[DD-r2SCAN] HfZrO4 in Pc, La on Zr's site next to Ti on Hf's site, an ordered alloy, in its lowest form at each charge (remark: the supercell may bias an open shell's anisotropy; not checked against measurements): formation energy shift per percent of tensile biaxial (001) strain, q = -2, at EF = EV = -227 meV/%, strain derivative of the defect formation energy under uniaxial tension along [100], charge state -2, Fermi level at the VBM = -27 meV/%
[DD-r2SCAN] monoclinic Ga2O3, Be-on-Ga substitution next to a Li-on-Ga substitution, ground-state structure at each charge state q (remark: the supercell may bias an open shell's anisotropy; not checked against measurements): slope of the defect formation energy versus biaxial strain in the (001) plane (tensile positive) for charge state 0 = -155 meV/%, formation energy change per unit tensile strain under [100] uniaxial stress, defect charge 0 = -141 meV/%